Calculated properties

Calculations on the Al_Hf–Al_Zr center in ordered Hf0.5Zr0.5O2 (space group #7) (polar orthorhombic phase, Hf and Zr in alternate (001) planes, charge -1, spin 1/2, about C1 symmetry, nucleus: Al with 6 O at 1.90 to 2.16 Å, part of the defect, 4.28 Å from the atom with the most spin) with HSE (remark: this charge is never the stable one) yield a ²⁷Al nuclear quadrupole coupling constant (NQCC) of 3.33 MHz, a quadrupolar asymmetry parameter ηQ of 0.46 and a N↑ − N↓ in the atom's Voronoi cell of 0.000 electrons.

Calculations on the band of the Si-O stretch of OH bonded to Si (the higher in wavenumber of 2 such; one mode per cell) at the reacting site before the step Al-O-H* + Hf(NMe2)4 → Al-O-Hf(NMe2)3* + HNMe2 (earlier: AlMe3 monomer binds at O-H and loses Me as CH4, then H2O replaces the grafted group's Me with OH, releasing CH4 (twice)) on alpha-cristobalite SiO2 (101) surface carrying 4.9 × 10¹⁴ single silanols/cm² (supercell cross-section 1.6 nm²) with GGA-PBEsol yield a mean bond distance of the stretching bonds of 1.619 Å.

Calculations on the band of the antisymmetric N-C stretch of CH3 bonded to N (mixed with the rock of CH3 bonded to N; the lower in wavenumber of 2 such; one mode per cell) at the reacting site after the step Hf(NMe2)4 → Hf(NMe2)3* + NMe2* on pristine Ru(0001) (supercell cross-section 1.0 nm²) with rev-vdW-DF2 (remark: not checked against measurements; the product may have lower forms) yield an integrated IR absorption intensity per cell, polarised along the surface normal of 0.1 km/mol.

With HSE06-D3(BJ)//r2SCAN+rVV10, we obtain for the reaction Ag* + CO(g) → Ag(CO)* at a top Ag atom (originally bonded to 4 Cl) on AgCl(100) (1.81 nm² cell) (remark: not checked against measurements; the whole slab distorted, so it may not be the real surface) a reaction energy ΔE for taking up the ligand of -0.42 eV.

With r2SCAN-D4/SMD//B3LYP-D4, we obtain for Si-N bond cleavage in Si(NHSiH3)2F-NHSiH3 (silicon nitride cluster model) by CH3COOH in water (explicit solvation by 3 further H2O, 1 mol dm⁻³ etchant, by an associative mechanism) (remark: this method missed its lab check; the change with temperature is unreliable; ωB97M-V's Si-N barriers are far below those from measured etch rates) a log10 of the reaction rate per bond in 1/s from the Eyring equation at 80 °C with 1 M etchant of 3.8.

Calculations on the point defect Re_Y in rhombohedral YOF with r²SCAN (remark: this charge state isn't settled) yield a Bader charge on Re for defect charge state q = +1 of 2.24 e.

Calculations on La/Ga co-doped BaTiO3 perovskite (1 La replacing Ba and 1 Ga replacing Ti per 8 f.u.) (one special quasirandom structure, stress-free, space group R3m) with GGA-PBEsol (remark: not checked against measurements) yield an ω_min of the optical phonons at Γ (40-atom cell, nonanalytic term excluded) of 75 cm^-1 and a maximum zone-center optical frequency ω_max for the 40-atom cell excluding LO-TO splitting of 775 cm^-1.

With dielectric-dependent r2SCAN hybrid on r2SCAN geometries, we obtain for Sb_As at the As core of the perfect 60° dislocation in cubic GaAs (space group #216) (Burgers vector 1/2⟨110⟩, line along ⟨110⟩, glide plane (111), core structure: glide set, with a 5/7 ring and a single period, one defect per 16.0 Å of line) (remark: the same calculation in r2SCAN missed its lab check in Si) a defect–dislocation interaction energy at defect charge q = 0, with attraction counted as positive of 0.39 eV.

With RPBE on r2SCAN geometries, we obtain for an La atom occupying an Nb site in amorphous NbN (mean across local environments, one per site) (remark: not checked against measurements; a learned potential made the glass; some hops differ from the host atom's; sites were chosen for an easy hop of the host's atom) a binding energy to a neighboring Nb vacancy (positive = attractive) of 0.95 eV.

With ωB97X-D3(BJ), we obtain for gaseous Sc(Me-amd)(NH2NH)Cp (Me-amd: N,N'-dimethylacetamidinate) a μ of 2.28 D.

With r2SCAN+rVV10, we obtain for the reaction BH3 → BH2* + H* (dissociative adsorption) on bare Pt(111) (1.07 nm² cell) (remark: not checked against measurements; its electronic state is in doubt; other bonds change too) a reaction energy from separated reactants to product of -3.21 eV.

With HISS, we obtain for the Al_Si substitution at a Si dangling-bond site with two N and one O neighbours, near the Si4O5N2/Si(001) interface (z = 1.9 Å into amorphous Si4O5N2, with z = 0 at interface 1) (remark: one site in one model; shallow levels aren't counted) a most stable charge state over the full Si bandgap of 0.00 e.

Calculations on the polar Pca2₁ phase of ZrO2 with 3.12 cat.% Zn and compensating vacancies on 1.56% of O sites (epitaxially strained to the (001) plane of the polar phase at 0% biaxial strain, in its own lowest-energy orientation, single Zr31ZnO63 SQS) with HSE06 on r2SCAN+rVV10 geometries (remark: not checked against measurements) yield a ΔE_HOMO relative to the polar Pca2_1 film, aligned at the anions of 0.00 eV and a conduction-band offset relative to the polar Pca21 film (anion-aligned) of 0.00 eV.

With r²SCAN, we obtain for an O atom (bonded to 4 In; to 3 In without the defect; 3.91 Å from the defect) at an O vacancy (charge +2; the missing O was bonded to 3 In and 1 Ga; nearest metals Ga at 2.3 Å, In at 2.6 Å, In at 2.6 Å, In at 2.6 Å and Zn at 2.7 Å) in amorphous In-Ga-Zn oxide (In:Ga:Zn = 4:1:1) (remark: such values missed their lab check; a learned potential made the glass; the sign means little, as η is near 1) a C_Q(¹⁷O) of -2.95 MHz and a ηQ of 0.92.

Calculations on one B atom captured by the N monovacancy in hexagonal Ti2AlN (space group #194) (B at a site neighboring 6 Ti) with r2SCAN+rVV10 on rescaled r2SCAN geometries (remark: not checked against measurements) yield an interstitial B–vacancy binding energy without zero-point correction (positive = attractive) of 2.81 eV and a vacancy trap binding energy for the boron interstitial (attraction positive, r2SCAN ZPVE included) of 2.77 eV.

Calculations on the recoil ejection of MoH from the surface of (110)-oriented molybdenum with 3.6 × 10¹⁴ hydrogen atoms/cm² added to its bare surface (MoH incl. shared ligands, outward surface-normal recoil of 8.011 eV (one trajectory), 10 Mo-Mo and 2 H-Mo surface bonds, Mo 1.07 Å below the top atom, 0.84 nm² cell, 0 K, fragment: kicked atoms plus attached ligands, detached ones removed) with r2SCAN molecular dynamics yield a kinetic energy of the leaving fragment in the normal direction, t = 13.99 fs of 6.94 eV, a kinetic energy of the leaving fragment in the normal direction, t = 27.19 fs of 5.76 eV, a kinetic energy of the leaving fragment in the normal direction, t = 42.59 fs of 4.52 eV, a kinetic energy of the leaving fragment in the normal direction, t = 62.39 fs of 3.25 eV, a kinetic energy of the leaving fragment in the normal direction, t = 82.19 fs of 2.25 eV and a kinetic energy of the leaving fragment in the normal direction, t = 108.59 fs of 1.35 eV.

With RPBE, we obtain for cubic BAs (space group #216) (constant hydrostatic P = 8 GPa, tension ∥ [100], other σij relaxed, σ and ε referenced to the state under P alone) (remark: not checked against measurements) an ideal tensile strength (first maximum of the true stress) of 55.7 GPa and an engineering strain at the peak of the tensile stress–strain curve of 30 %.

With GGA-PBEsol, we obtain for Pca2₁ Hf0.5Zr0.5O2 with 6.25% Sn on the cation sites (epitaxially strained to the (001) plane of the polar phase at -2% biaxial strain, in its own lowest-energy orientation, single Hf15Zr15Sn2O64 SQS) (remark: not checked against measurements) a shortest axis of the pseudocubic unit cell of 4.932 Å, an intermediate-length cell edge in the pseudocubic setting of 5.143 Å and a pseudocubic long-axis length of 5.267 Å.

With HSE06 on r2SCAN geometries, we obtain for an O atom (bonded to 1 In and 2 Ga; 2.67 Å from the defect) at an O vacancy with one H 3.1 Å away (charge -1; as H on metal; the missing O was bonded to 2 Ga and 1 Zn; the metals nearest to the vacant site are In at 1.8 Å, Zn at 2.1 Å, Ga at 2.7 Å, In at 3.0 Å and Ga at 3.1 Å) in amorphous oxide with a metal composition of In:Ga:Zn = 1:1:2 (remark: such values missed their lab check; a learned potential made the glass; it may ionize in a larger cell; metals trap two of the electrons, and in HSE06 such forms are almost never as stable as charge +1) a C_Q(¹⁷O) of 6.03 MHz.

With binary-encounter-Bethe (BEB) theory on G0W0 levels//ωB97X-D3(BJ), we obtain for gaseous SiH(vinyl) (name: hydrido(vinyl)silicon) (remark: not checked against measurements) an electron energy at the peak of the ionisation cross section of 62 eV.

Calculations on the band of the antisymmetric C-H stretch of CH3 bonded to N (the 3rd highest in wavenumber of 3 such; 2 modes per cell) at the reacting site after the step SiMe2(NMe2)2 → SiMe2(NMe2)* + NMe2* on bare monoclinic HfO2(-111) (1.3 nm² cell) with rev-vdW-DF2 (remark: such values missed their lab check in r2SCAN+rVV10; the product may have lower forms) yield a harmonic band position averaged over modes with intensities as weights of 2843 cm^-1.

Calculations on an intermediate of the gas-phase protolysis Ti(N(CH3)2)3Cp + HI → Ti(N(CH3)2)2CpI + HN(CH3)2 (singlet PES, new H–N bond alongside the initial Ti–N bond, without any other reacting bonds) with PW6B95-D3(BJ)//ωB97X-D3(BJ) (remark: not checked against measurements) yield an enthalpy relative to the separated reactants at 298 K of -109.9 kJ mol⁻¹.

Calculations on the N_C–Ti_Si center in 4H-SiC (space group #186) (4H polytype, charge 0, spin 1/2, on the hexagonal site of C and the quasi-cubic site of Si, about Cs symmetry, nucleus: Ti with 3 C at 2.01 to 2.13 Å and 1 N at 2.11 Å, part of the defect and with the most spin) with r2SCAN on HSE06 geometries yield a N↑ − N↓ in the atom's Voronoi cell of 0.794 electrons.

Calculations on the gas-phase reaction Hf(MeCp)2(CH3)2 + HOSiH2OSiH2OH → Hf(OSiH2OSiH2OH)(MeCp)2(CH3) + CH4 (path: direct proton transfer from the second OH; second reactant: a molecular model of a pair of neighbouring silanols; surface modeled: silica) with r2SCAN-D4//ωB97X-D3(BJ) (remark: not checked against measurements) yield a 298 K enthalpy of the transition structure for elementary step 2 of 2 on the singlet PES relative to infinitely separated reactants of -135.2 kJ mol⁻¹.